DFT results

formula	symmetry	system	theory	remark	result
NiIn3	P42/mnm	(100)-oriented surface, film 13.5 angstroms in thickness	vdW-DF-cx	-	DOS within ~0.2 eV of E_F 0.539 states/eV per atom
Y4Ru3Ni	-	(100) film, about 7 Å thick ({110} on the underlying cubic axes), with Co for the outermost Ni	DFT (r2SCAN)	doubtful	DOS within ~0.2 eV of E_F 0.669 states/eV per atom
NbPd2	-	(010) film, about 10 Å thick	hybrid DFT (HSE06)	-	DOS within ~0.2 eV of E_F 0.550 states/eV per atom
Mg4AgGa5	P4/mmm	-	DFT-LDA	doubtful	DOS within ~0.2 eV of E_F 0.311 states/eV per atom
ordered Sb2Se1.5Te1.5	Immm	-	r²SCAN+rVV10	-	DOS within ~0.2 eV of E_F 0.488 states/eV per atom
Pt5Cu	P4/mmm	-	vdW-DF3-opt2	-	DOS within ~0.2 eV of E_F 1.561 states/eV per atom
TaMoN2	P-6m2	-	BEEF-vdW	-	DOS within ~0.2 eV of E_F 0.379 states/eV per atom
NbW3Mo6	P21/m	(100)-oriented surface, film 14.9 angstroms in thickness	HSEsol	-	DOS within ~0.2 eV of E_F 0.523 states/eV per atom
LaNi2Zn5	Immm	(010)-oriented surface, film 3.6 angstroms in thickness	DFT (PBEsol)	-	DOS within ~0.2 eV of E_F 0.339 states/eV per atom
Ta3WMo8	Immm	(001)-oriented surface, film 4.8 angstroms in thickness	BLYP	-	DOS within ~0.2 eV of E_F 1.711 states/eV per atom
Rh3Co4	R-3m	(11-20) surface, 3.9 Å film	GAM	-	DOS within ~0.2 eV of E_F 1.466 states/eV per atom; spin polarisation of the electronic states near the Fermi level -68.67 %; largest single-site spin moment (m_max) 2.102 μB
NbW2AlN4	P3m1	(11-20)-oriented surface, film 7.5 angstroms in thickness	v2-sregTM	-	DOS within ~0.2 eV of E_F 0.216 states/eV per atom
ScV2Ga4	I4/mmm	(101)-oriented surface, film 12.0 angstroms in thickness	DFT (r2SCAN)	-	DOS within ~0.2 eV of E_F 0.697 states/eV per atom
Sr2MgAg	P4/mmm	(110)-oriented surface, film 11.1 angstroms in thickness	DFT (r2SCAN)	doubtful	DOS within ~0.2 eV of E_F 0.780 states/eV per atom
Sn3Sb2As	I4/mmm	-	DFT (r2SCAN)	-	DOS within ~0.2 eV of E_F 0.395 states/eV per atom
Ag8Ga	I4/mmm	(110) surface, 12.1 Å film	r²SCAN+SOC	-	DOS within ~0.2 eV of E_F 0.305 states/eV per atom